Relaxed structures from a DFT study of Pd on Si's site at the 90° Shockley partial in Si (Fd-3m)

They can include metastable forms and reference structures, such as a clean host or a free molecule. Learned potentials proposed many of the starting structures, and made any amorphous part.

The defect in the dipole's cell (PdSi575), relaxed in r2SCAN:
576
Lattice="18.8602 -18.9094 0.0129 21.0645 18.9094 -0.0214 0 0 15.3992" pbc="T T T"
Si 19.644 -16.151 0.009
Si 21.832 -15.35 0.014
Si 21.741 -12.992 0.01
Si 17.305 -12.194 0.006
Si 23.926 -12.163 0.013
Si 17.269 -9.83 0.007
Si 23.9 -9.821 0.012
Si 19.494 -9.048 0.01
Si 19.523 -6.687 0.015
Si 26.125 -6.697 0.012
Si 15.072 -5.892 0.003
Si 21.752 -5.9 0.017
Si 28.337 -5.93 0.037
Si 34.778 -3.605 -0.003
Si 15.168 -3.526 0.005
Si 21.86 -3.54 0.022
Si 3.675 -2.762 0.014
Si 17.442 -2.753 0.009
Si 24.1 -2.754 0.023
Si 17.741 -0.404 0.018
Si 1.08 0.395 0.023
Si 19.982 0.398 0.004
Si 20.267 2.748 0.011
Si 7.342 2.788 0
Si 13.747 2.895 0.02
Si 22.52 3.538 0.011
Si 15.955 3.61 0.012
Si 16.016 5.946 0.014
Si 22.623 5.897 0.005
Si 18.227 6.715 0.007
Si 24.87 6.666 0.005
Si 24.896 9.035 -0.001
Si 11.642 9.064 -0.001
Si 18.245 9.062 0.008
Si 13.842 9.842 0.034
Si 20.455 9.85 -0.002
Si 27.131 9.818 0.002
Si 20.417 12.206 -0.004
Si 27.103 12.196 -0.007
Si 16.005 12.964 -0.001
Si 22.627 12.992 -0.009
Si 22.531 15.351 -0.011
Si 18.086 16.139 -0.008
Si 28.374 -3.582 0.054
Si 3.346 -0.402 0.075
Si 7.628 0.425 0.068
Si 13.812 12.18 0.073
Si 30.537 -2.711 0.199
Si 13.35 0.613 0.266
Si 31.033 -0.375 0.644
Si 11.136 0.616 1.255
Si 33.264 -0.549 1.677
Si 11.718 -3.425 1.803
Si 30.527 2.639 1.827
Si 10.581 2.867 1.761
Si 16.328 -16.141 1.926
Si 18.529 -15.345 1.935
Si 18.427 -12.988 1.931
Si 25.026 -12.962 1.923
Si 13.925 -12.231 1.92
Si 20.634 -12.199 1.934
Si 13.905 -9.845 1.918
Si 20.599 -9.843 1.933
Si 27.187 -9.82 1.914
Si 16.143 -9.052 1.934
Si 29.404 -9.094 1.935
Si 9.434 -9.046 1.929
Si 22.807 -9.046 1.939
Si 29.394 -6.774 1.947
Si 16.17 -6.679 1.939
Si 22.832 -6.696 1.942
Si 9.435 -6.64 1.921
Si 18.416 -5.903 1.94
Si 25.049 -5.918 1.942
Si 11.686 -5.825 1.863
Si 4.83 -3.54 1.943
Si 18.517 -3.54 1.945
Si 20.768 -2.752 1.939
Si 33.697 -2.845 1.932
Si 14.056 -2.7 1.909
Si 21.049 -0.401 1.921
Si 23.324 0.382 1.877
Si 37.704 0.407 1.907
Si 23.634 2.73 1.923
Si 4.078 2.757 1.929
Si 16.97 2.759 1.941
Si 32.803 3.445 1.869
Si 19.197 3.548 1.937
Si 25.936 3.465 1.917
Si 6.229 3.605 1.903
Si 12.714 3.73 1.924
Si 25.999 5.846 1.915
Si 32.755 5.844 1.89
Si 19.299 5.903 1.932
Si 12.736 6.038 1.935
Si 28.263 6.605 1.932
Si 14.949 6.746 1.939
Si 21.525 6.695 1.928
Si 8.344 6.766 1.865
Si 28.274 9.013 1.924
Si 21.555 9.055 1.925
Si 23.782 9.839 1.921
Si 17.148 9.856 1.932
Si 17.108 12.2 1.929
Si 23.753 12.205 1.919
Si 19.302 12.992 1.921
Si 25.978 13.001 1.918
Si 19.2 15.343 1.913
Si 21.389 16.142 1.911
Si 21.076 18.501 1.918
Si 31.57 -5.963 2.023
Si 25.132 -3.566 1.956
Si 27.356 -2.817 2.001
Si 7.054 -2.71 1.951
Si 27.773 -0.491 2.025
Si 14.531 -0.372 2.012
Si 4.477 0.41 1.996
Si 16.749 0.404 1.966
Si 14.949 9.075 1.95
Si 31.518 -3.623 2.101
Si 6.791 -0.343 2.103
Pd 29.922 0.445 2.522
Si 11.235 -0.343 3.462
Si 34.243 0.351 3.676
Si 9.471 3.682 3.696
Si 15.071 -13.006 3.845
Si 10.547 -9.882 3.847
Si 26.085 -9.083 3.848
Si 12.777 -9.037 3.836
Si 12.79 -6.635 3.819
Si 8.308 -3.393 3.848
Si 10.657 -2.65 3.751
Si 24.286 -0.42 3.835
Si 36.556 -0.411 3.776
Si 26.517 0.318 3.819
Si 1.099 0.401 3.839
Si 33.99 2.717 3.8
Si 13.688 2.783 3.83
Si 22.531 3.534 3.845
Si 36.215 3.537 3.82
Si 29.389 5.728 3.844
Si 22.634 5.898 3.845
Si 9.452 6.007 3.768
Si 31.617 6.616 3.827
Si 24.884 6.669 3.836
Si 24.913 9.048 3.838
Si 20.444 9.838 3.85
Si 27.154 9.845 3.839
Si 20.408 12.194 3.846
Si 27.146 12.241 3.837
Si 22.616 12.981 3.841
Si 22.513 15.338 3.835
Si 18.091 16.151 3.832
Si 19.648 -16.149 3.861
Si 21.834 -15.347 3.865
Si 21.735 -12.997 3.86
Si 17.294 -12.213 3.854
Si 23.926 -12.202 3.858
Si 23.886 -9.861 3.86
Si 17.264 -9.848 3.854
Si 19.488 -9.063 3.858
Si 26.082 -6.759 3.867
Si 19.517 -6.704 3.86
Si 28.299 -6.07 3.878
Si 15.053 -5.871 3.862
Si 21.739 -5.912 3.864
Si 8.32 -5.809 3.855
Si 28.307 -3.772 3.908
Si 21.836 -3.558 3.863
Si 34.791 -3.591 3.868
Si 15.125 -3.493 3.871
Si 3.65 -2.771 3.858
Si 24.059 -2.771 3.869
Si 17.419 -2.742 3.871
Si 3.332 -0.41 3.864
Si 17.724 -0.392 3.927
Si 13.432 0.426 3.903
Si 19.997 0.396 3.879
Si 27.004 2.644 3.87
Si 20.277 2.748 3.858
Si 7.297 2.89 3.855
Si 29.379 3.246 3.873
Si 15.904 3.558 3.861
Si 15.993 5.911 3.862
Si 18.209 6.692 3.855
Si 11.644 6.773 3.857
Si 18.234 9.043 3.852
Si 11.637 9.093 3.866
Si 13.849 9.834 3.877
Si 13.826 12.162 3.906
Si 16.006 12.973 3.859
Si 30.428 -2.889 4.083
Si 7.705 0.599 4.12
Si 29.73 -0.701 4.63
Si 9.908 0.606 5.124
Si 27.586 -0.672 5.632
Si 10.448 2.85 5.629
Si 11.707 -3.437 5.736
Si 33.378 -0.436 5.697
Si 37.689 0.394 5.696
Si 8.357 6.742 5.719
Si 21.096 18.507 5.735
Si 16.301 -16.155 5.772
Si 18.509 -15.36 5.783
Si 18.414 -13.002 5.783
Si 25.024 -12.95 5.797
Si 13.941 -12.209 5.769
Si 20.622 -12.215 5.786
Si 20.582 -9.861 5.787
Si 13.915 -9.834 5.761
Si 27.193 -9.836 5.769
Si 9.43 -9.059 5.772
Si 22.788 -9.075 5.785
Si 29.399 -9.077 5.807
Si 16.15 -9.049 5.777
Si 29.396 -6.758 5.823
Si 9.432 -6.654 5.775
Si 16.178 -6.682 5.777
Si 22.799 -6.733 5.792
Si 25.006 -5.973 5.791
Si 18.422 -5.907 5.784
Si 11.678 -5.836 5.757
Si 4.815 -3.558 5.772
Si 25.044 -3.645 5.803
Si 18.526 -3.547 5.785
Si 27.244 -2.953 5.807
Si 20.775 -2.754 5.79
Si 33.691 -2.794 5.785
Si 7.024 -2.713 5.764
Si 14.015 -2.696 5.819
Si 21.061 -0.404 5.799
Si 4.317 0.403 5.816
Si 23.299 0.396 5.784
Si 23.61 2.743 5.778
Si 4.081 2.768 5.778
Si 16.956 2.754 5.789
Si 19.193 3.54 5.78
Si 25.892 3.504 5.767
Si 32.854 3.502 5.759
Si 6.238 3.625 5.799
Si 12.661 3.584 5.757
Si 12.705 5.93 5.767
Si 19.296 5.9 5.778
Si 25.983 5.87 5.766
Si 32.786 5.874 5.755
Si 28.251 6.603 5.755
Si 14.915 6.704 5.786
Si 21.526 6.685 5.771
Si 14.931 9.046 5.8
Si 21.554 9.046 5.771
Si 28.27 9.008 5.753
Si 17.139 9.825 5.777
Si 23.782 9.826 5.764
Si 17.11 12.168 5.77
Si 23.748 12.192 5.762
Si 19.298 12.989 5.768
Si 25.97 12.985 5.759
Si 19.202 15.346 5.759
Si 21.394 16.143 5.76
Si 31.599 -6.014 5.859
Si 31.575 -3.697 5.925
Si 6.527 -0.378 5.879
Si 14.267 -0.334 5.949
Si 16.59 0.41 5.851
Si 30.64 2.644 5.853
Si 31.181 0.337 6.149
Si 9.815 -0.375 7.309
Si 10.405 -2.684 7.593
Si 26.719 0.318 7.605
Si 34.494 0.365 7.583
Si 9.467 3.672 7.589
Si 9.444 5.994 7.646
Si 19.643 -16.153 7.708
Si 21.831 -15.353 7.713
Si 15.073 -12.998 7.7
Si 21.74 -12.996 7.711
Si 17.294 -12.204 7.708
Si 23.924 -12.168 7.713
Si 10.549 -9.871 7.701
Si 17.261 -9.839 7.708
Si 23.897 -9.827 7.713
Si 12.784 -9.055 7.687
Si 19.485 -9.056 7.711
Si 26.104 -9.048 7.694
Si 12.812 -6.669 7.668
Si 19.513 -6.695 7.715
Si 26.121 -6.71 7.714
Si 8.257 -5.889 7.698
Si 15.068 -5.896 7.703
Si 21.739 -5.908 7.717
Si 28.334 -5.947 7.741
Si 34.799 -3.629 7.685
Si 8.182 -3.515 7.691
Si 15.165 -3.53 7.705
Si 21.837 -3.549 7.724
Si 3.673 -2.763 7.711
Si 17.438 -2.755 7.71
Si 24.067 -2.763 7.724
Si 17.739 -0.405 7.719
Si 24.415 -0.418 7.671
Si 36.709 -0.411 7.65
Si 1.081 0.393 7.721
Si 19.978 0.398 7.705
Si 20.265 2.748 7.709
Si 27.02 2.678 7.668
Si 34.015 2.704 7.687
Si 7.342 2.786 7.699
Si 13.748 2.896 7.72
Si 29.333 3.413 7.706
Si 22.518 3.538 7.704
Si 36.225 3.547 7.687
Si 15.956 3.612 7.711
Si 29.365 5.81 7.693
Si 16.014 5.95 7.714
Si 22.623 5.897 7.7
Si 31.609 6.637 7.677
Si 11.648 6.735 7.69
Si 18.227 6.715 7.705
Si 24.871 6.665 7.695
Si 24.895 9.033 7.693
Si 11.644 9.056 7.702
Si 18.244 9.062 7.706
Si 13.849 9.822 7.735
Si 20.454 9.848 7.697
Si 27.135 9.804 7.685
Si 20.415 12.204 7.694
Si 27.105 12.187 7.683
Si 16.014 12.945 7.693
Si 22.626 12.989 7.689
Si 22.528 15.349 7.686
Si 18.096 16.135 7.686
Si 28.371 -3.606 7.753
Si 3.346 -0.403 7.773
Si 7.629 0.423 7.769
Si 13.825 12.152 7.772
Si 30.583 -2.863 7.871
Si 13.354 0.613 7.966
Si 31.126 -0.619 8.355
Si 11.138 0.615 8.954
Si 33.331 -0.602 9.357
Si 11.719 -3.424 9.503
Si 10.582 2.866 9.461
Si 16.329 -16.146 9.623
Si 18.529 -15.346 9.632
Si 18.427 -12.99 9.629
Si 25.026 -12.964 9.624
Si 13.899 -12.255 9.623
Si 20.633 -12.2 9.633
Si 13.893 -9.862 9.619
Si 20.598 -9.844 9.633
Si 27.187 -9.825 9.615
Si 16.133 -9.062 9.634
Si 29.405 -9.101 9.637
Si 9.431 -9.042 9.626
Si 22.805 -9.046 9.638
Si 29.398 -6.783 9.65
Si 16.164 -6.686 9.64
Si 22.831 -6.696 9.64
Si 9.434 -6.638 9.619
Si 18.41 -5.908 9.641
Si 25.045 -5.916 9.638
Si 11.686 -5.823 9.562
Si 25.132 -3.564 9.645
Si 4.829 -3.543 9.638
Si 18.511 -3.544 9.648
Si 33.737 -2.892 9.629
Si 20.76 -2.753 9.644
Si 7.052 -2.711 9.649
Si 14.057 -2.699 9.61
Si 21.037 -0.401 9.631
Si 27.598 -0.44 9.621
Si 23.303 0.388 9.593
Si 37.705 0.402 9.598
Si 23.621 2.737 9.623
Si 4.079 2.756 9.628
Si 16.972 2.761 9.641
Si 32.735 3.385 9.602
Si 19.2 3.548 9.638
Si 25.916 3.485 9.615
Si 6.229 3.603 9.603
Si 12.715 3.729 9.625
Si 32.724 5.8 9.599
Si 19.3 5.904 9.632
Si 25.991 5.861 9.615
Si 12.738 6.036 9.638
Si 28.251 6.627 9.628
Si 14.95 6.746 9.644
Si 21.527 6.693 9.627
Si 8.344 6.763 9.566
Si 28.268 9.025 9.617
Si 21.555 9.054 9.624
Si 23.783 9.837 9.618
Si 17.15 9.852 9.634
Si 17.11 12.195 9.632
Si 23.752 12.203 9.617
Si 19.304 12.989 9.622
Si 25.977 12.998 9.61
Si 19.202 15.34 9.613
Si 21.39 16.14 9.611
Si 21.077 18.499 9.615
Si 31.588 -6.009 9.732
Si 27.349 -2.797 9.678
Si 14.535 -0.371 9.714
Si 4.475 0.408 9.696
Si 16.755 0.405 9.67
Si 30.386 2.64 9.692
Si 14.95 9.075 9.661
Si 31.565 -3.686 9.804
Si 6.789 -0.344 9.803
Si 29.798 0.338 10.007
Si 11.235 -0.342 11.162
Si 10.657 -2.649 11.45
Si 34.262 0.346 11.363
Si 9.471 3.682 11.396
Si 15.072 -13.007 11.541
Si 10.55 -9.866 11.546
Si 26.09 -9.072 11.546
Si 12.778 -9.027 11.535
Si 12.792 -6.628 11.518
Si 8.307 -3.39 11.547
Si 24.302 -0.406 11.546
Si 36.567 -0.413 11.473
Si 1.094 0.399 11.541
Si 26.522 0.366 11.519
Si 33.999 2.711 11.497
Si 13.689 2.783 11.531
Si 36.221 3.537 11.515
Si 22.633 5.899 11.549
Si 9.453 6.006 11.469
Si 31.612 6.641 11.529
Si 24.881 6.673 11.542
Si 24.911 9.052 11.54
Si 27.149 9.859 11.535
Si 20.408 12.194 11.548
Si 27.143 12.25 11.534
Si 22.617 12.98 11.542
Si 22.512 15.338 11.537
Si 18.097 16.148 11.537
Si 19.653 -16.149 11.557
Si 21.838 -15.345 11.563
Si 21.738 -12.994 11.558
Si 17.295 -12.211 11.551
Si 23.929 -12.197 11.557
Si 23.891 -9.854 11.559
Si 17.266 -9.847 11.553
Si 19.49 -9.06 11.557
Si 19.521 -6.7 11.559
Si 26.091 -6.745 11.562
Si 28.305 -6.041 11.569
Si 15.054 -5.867 11.562
Si 21.744 -5.905 11.563
Si 8.32 -5.805 11.553
Si 28.326 -3.734 11.584
Si 34.802 -3.603 11.584
Si 15.127 -3.49 11.572
Si 21.846 -3.55 11.563
Si 3.65 -2.774 11.557
Si 24.072 -2.76 11.564
Si 17.421 -2.739 11.575
Si 3.329 -0.412 11.565
Si 17.73 -0.39 11.635
Si 13.432 0.426 11.604
Si 20.007 0.397 11.595
Si 20.279 2.749 11.563
Si 26.992 2.696 11.574
Si 7.298 2.889 11.555
Si 29.324 3.438 11.627
Si 22.533 3.535 11.554
Si 15.905 3.558 11.562
Si 29.359 5.832 11.581
Si 15.995 5.91 11.566
Si 18.21 6.693 11.557
Si 11.645 6.773 11.558
Si 18.235 9.045 11.556
Si 11.639 9.093 11.57
Si 13.85 9.836 11.594
Si 20.445 9.838 11.551
Si 13.827 12.165 11.635
Si 16.011 12.965 11.568
Si 30.458 -2.864 11.737
Si 7.704 0.599 11.82
Si 29.905 -0.611 12.214
Si 9.908 0.606 12.823
Si 27.716 -0.615 13.265
Si 10.448 2.849 13.329
Si 11.708 -3.432 13.435
Si 33.422 -0.411 13.398
Si 37.682 0.395 13.404
Si 32.875 3.529 13.446
Si 32.798 5.898 13.446
Si 8.359 6.749 13.418
Si 21.091 18.507 13.441
Si 16.315 -16.151 13.463
Si 18.52 -15.356 13.478
Si 18.42 -12.997 13.479
Si 25.026 -12.946 13.496
Si 13.953 -12.195 13.465
Si 20.627 -12.208 13.484
Si 20.59 -9.852 13.485
Si 13.922 -9.821 13.458
Si 27.196 -9.827 13.467
Si 22.797 -9.06 13.483
Si 29.401 -9.061 13.504
Si 9.431 -9.043 13.472
Si 16.157 -9.041 13.475
Si 16.184 -6.675 13.476
Si 22.817 -6.714 13.489
Si 29.396 -6.737 13.517
Si 9.433 -6.643 13.474
Si 18.429 -5.901 13.484
Si 25.026 -5.943 13.486
Si 11.68 -5.829 13.456
Si 4.815 -3.557 13.474
Si 25.087 -3.608 13.493
Si 18.536 -3.543 13.486
Si 27.295 -2.897 13.489
Si 33.686 -2.775 13.485
Si 7.024 -2.713 13.465
Si 14.016 -2.693 13.519
Si 20.788 -2.749 13.493
Si 21.092 -0.401 13.514
Si 4.316 0.403 13.515
Si 23.348 0.395 13.513
Si 23.618 2.747 13.49
Si 30.651 2.712 13.51
Si 4.082 2.769 13.477
Si 16.958 2.753 13.49
Si 19.194 3.541 13.483
Si 25.896 3.51 13.492
Si 6.238 3.627 13.498
Si 12.661 3.584 13.457
Si 12.705 5.93 13.468
Si 19.297 5.901 13.481
Si 25.982 5.881 13.478
Si 14.915 6.704 13.49
Si 21.527 6.686 13.475
Si 28.231 6.675 13.475
Si 14.932 9.046 13.509
Si 21.555 9.047 13.473
Si 28.258 9.056 13.466
Si 17.14 9.827 13.482
Si 23.782 9.828 13.468
Si 17.109 12.172 13.482
Si 23.748 12.194 13.464
Si 19.298 12.991 13.472
Si 25.97 12.987 13.461
Si 19.202 15.348 13.467
Si 21.394 16.144 13.464
Si 31.585 -5.953 13.572
Si 31.544 -3.613 13.649
Si 6.525 -0.378 13.579
Si 14.266 -0.332 13.65
Si 16.589 0.41 13.552
Si 31.247 0.414 13.809
Si 9.814 -0.374 15.008
Si 10.406 -2.683 15.294
Si 26.902 0.298 15.345
Si 34.485 0.387 15.311
Si 9.466 3.674 15.288
Si 9.444 5.997 15.344
Si 15.086 -12.983 15.395
Si 10.556 -9.852 15.397
Si 12.792 -9.043 15.385
Si 26.107 -9.037 15.392
Si 12.816 -6.66 15.367
Si 8.258 -5.887 15.401
Si 8.182 -3.513 15.392
Si 24.52 -0.419 15.391
Si 36.7 -0.407 15.366
Si 27.065 2.673 15.376
Si 34.051 2.736 15.365
Si 29.358 3.469 15.367
Si 36.254 3.563 15.374
Si 29.377 5.856 15.376
Si 11.647 6.741 15.387
Si 31.625 6.661 15.37
